In3AlP2AsSb [Pmm2] / PET-OMat-S (machine-learned potential) / bulk modulus B0: 53 GPa